Simulation summary

Compound	Space group	Case	Method	Remark	Work function [eV]
MnPSe<sub>3</sub>	R-3, no. 148	2D slab, 1 layer	rev-vdW-DF2	not the ground state	5.03